Calculated properties

At the r2SCAN level, a random alloy of Y3Ga0.75Al0.25C [Pm-3m] shows an average yttrium–gallium nearest-neighbour (NN) separation of 3.44 angstrom and an average yttrium–aluminum nearest-neighbour (NN) separation of 3.45 angstrom.
According to r2SCAN+rVV10, a random alloy of CuGaTe1.792Se0.208 [I-42d] has an average copper–tellurium nearest-neighbour (NN) separation of 2.55 angstrom, an average copper–selenium nearest-neighbour (NN) separation of 2.42 angstrom, an average gallium–tellurium nearest-neighbour (NN) separation of 2.63 angstrom and an average gallium–selenium nearest-neighbour (NN) separation of 2.47 angstrom.